AgBi2O3F (P2_1/m), Mg_Ag center, 1 of 4 replaced / GGA-PBEsol / ΔE_sub: -2.9 eV
NiNb2S6 (C2/m), neutral Nb interstitial, 27-atom cell, from the pure elements / HSE (remark: doubtful: it includes the strain energy of another functional's geometry) / E_form: -0.7 eV